{"compound": "Co6Zn3Si2Ge", "space_group": "Cmmm", "system": "-1% biaxial strain in the (001) plane", "method": "DFT (PBEsol)", "density of states within about 0.4 eV of the Fermi energy [states/eV per atom]": 0.530, "elastic strain energy [meV/atom]": 0.798, "half-trace of the in-plane stress tensor (compression negative) [GPa]": -1.381}
{"compound": "VTa2Nb2 intermetallic", "space_group": "P-1", "method": "hybrid DFT (HSE06)", "remark": "doubtful: this method may have relaxed the cell to another structure than the given one", "density of states within about 0.4 eV of the Fermi energy [states/eV per atom]": 0.996}